First-principles data

Formula & Space group & Case & Theory & Remark & Result \\
\hline
gaseous bromine trifluoride (BrF3) & - & F atom (bonded to Br; F-Br 1.83 Å; one of 2 alike), isolated molecule & RPBE ΔSCF on r2SCAN+rVV10 geometries & - & core-level F 1s binding energy (from the vacuum level, calibrated to one measured line) 691.83 eV; core-level F 1s binding-energy shift (relative to F bonded to H in gaseous HF) -2.48 eV \\
wurtzite Al$_{0.75}$Sc$_{0.25}$N in which Be replaces 8.33% of the cations and O replaces 8.33% of the anions & - & stress-free, one quasi-random Al32Sc12Be4N44O4 cell, single domain & PBEsol & not checked against measurements & piezoelectric constant e33 2.51 C/m²; piezoelectric constant e31 -0.54 C/m²; piezoelectric constant e15 -0.22 C/m²; piezoelectric constant e31,f of a clamped film -1.92 C/m² \\
bare Cu(111) & - & Si atom (bonded to N and 3 C) of intact adsorbed SiMe3(NMe2), coverage 1.14 per nm² & PBEsol ΔSCF on r2SCAN+rVV10 geometries & its lab check passed, but had no case like this; the hole is probably overscreened in this small cell & core-level Si 2p3/2 binding energy (from the Fermi level, calibrated to one measured line) 100.93 eV \\
HCO adsorbate on the silicon-terminated (111) face of TiSi$_{2}$ in the C54 structure & - & - & rev-vdW-DF2 & this method missed its lab check; some starts fell apart, so it may be short-lived & formation energy (against CH4(g), H2O(g) and H2(g)) 1.31 eV \\
amorphous indium gallium zinc oxide with an atomic ratio of In:Ga:Zn = 2:1:1 & - & O atom (bonded to 4 In at 2.15 to 2.27 Å), defect-free, quenched sample 7 & LAK on r2SCAN geometries & such values missed their lab check; a learned potential made the glass & quadrupole coupling C_Q of ¹⁷O -2.81 MHz \\
gaseous C3H8 & - & name: propane & ωB97M-V//ωB97X-D3(BJ) & - & change in the cation's energy on relaxing from the neutral's geometry -0.90 eV \\
methyl-terminated OSG (SiCOH) with Me/Si = 1.0 (Si$_{22}$C$_{22}$O$_{33}$H$_{66}$ cell) & - & one HCl molecule, at one cell's bottleneck, centred 1.44 Å from the nearest atom of the undisturbed glass, closest contact H to O 1.96 Å & rev-vdW-DF2 on r2SCAN+rVV10 geometries & not checked against measurements; the glass is a bond-switching model; a lower path may be missing; the top is approximate, as no saddle converged & barrier to permeation (highest point of the easiest path through the glass, relative to the free gas) 0.07 eV; barrier to diffusion (highest point of the easiest path through the glass, relative to the lowest site) 0.56 eV \\
D022 TaNi$_{3}$ & I4/mmm & (100) top surface, current along [010], single crystal with fully diffuse surfaces & r2SCAN + a Boltzmann size-effect model & not checked against measurements; its bulk resistivity comes from a calculation that missed its lab check & thin-film resistivity at 295 K (5 nm thick) 15.2 μΩ cm; thin-film resistivity at 295 K (10 nm thick) 12.3 μΩ cm; thin-film resistivity at 295 K (20 nm thick) 10.6 μΩ cm \\
isolated slab of 6 cation layers cleaved from bulk α-Al$_{2}$O$_{3}$ (corundum, R$\bar{3}$c) along the (11$\bar{2}$0) plane & - & indexed on a 4.8 × 4.8 × 13.0 Å cell, with 1 NH3 taken up on each face per 36 Å² cell & r2SCAN+rVV10 & not checked against measurements & mean cation Bader charge in cation layer 1 (counted from the surface, mean of both faces) 2.50 e; mean cation Bader charge in cation layer 2 (counted from the surface, mean of both faces) 2.52 e; mean cation Bader charge in cation layer 3 (counted from the surface, mean of both faces) 2.52 e \\
hcp Re & P63/mmc & - & r²SCAN & not checked against measurements; the lattice has imaginary phonons at 295 K in one or more functionals & product ρλ of resistivity and mean free path (constant mean free path, along a) 7.23 ×10⁻¹⁶ Ω m²; product ρλ of resistivity and mean free path (constant mean free path, along c) 4.54 ×10⁻¹⁶ Ω m²; product ρλ of resistivity and mean free path (constant mean free path, averaged over directions) 6.04 ×10⁻¹⁶ Ω m² \\
MgCp2 adsorbed on amorphous SiO2 with 4.1 Si-CH3 per nm² & - & coverage 0.69 per nm², intact & r2SCAN+rVV10 & one small patch, and a learned potential made the glass & net Bader charge on the adsorbate 0.02 e; vacuum level shift on adsorption 0.16 eV \\
the W vacancy on bcc W(111) & - & in a larger cell of 135 sites, ideal cut & PBEsol & not checked against measurements; this ideal face wouldn't be stable in equilibrium & formation energy (against the bulk) 0.72 eV \\